We ran GGA-PBEsol on N substituting for O in MgLa2YO (space group P4/mmm) (1 in 6) and found that its density of states within about 0.4 eV of the Fermi energy is 0.825 states/eV per atom.
When the (111) surface of Co3Ni (space group Pm-3m) (6.0 Å film) is calculated with rev-vdW-DF2, the maximum local spin moment is 1.691 μ_B.
We ran r2SCAN+SOC on a (110)-oriented surface of Hf2AgCu (space group P4mm) (7.0 Å slab) and found that its work function Φ is 4.24 eV.
We ran DD-RSH-CAM on Sb substituting for Po in Rb2PoBr6 (space group Fm-3m) (1 in 4) and found that its calculated energy of the lowest unoccupied state relative to the highest occupied state is 1.691 eV, its total spin moment per cell is 1 μ_B and its maximum local spin moment is 0.210 μ_B.
When Rb2VCl4Br2 (space group I4/mmm) is calculated with mBEEF, the density of states within about 0.2 eV of the Fermi energy is 0.534 states/eV per atom, the spin polarization near the Fermi level is 100 % and the maximum local spin moment is 1.210 μ_B.
When AgInSn2 (space group P4/mmm) is calculated with mBEEF, the density of states within about 0.4 eV of the Fermi energy is 0.391 states/eV per atom.
We ran r2SCAN+SOC on a (110)-oriented surface of Y4RuPt3 (space group P4/mmm) (12.1 Å slab) and found that its calculated bandgap energy is 0.00 eV.
When a (110)-oriented surface of Mg2La3In (space group P4/mmm) (11.0 Å slab) is calculated with r2SCAN+rVV10, the density of states within about 0.2 eV of the Fermi energy is 1.034 states/eV per atom.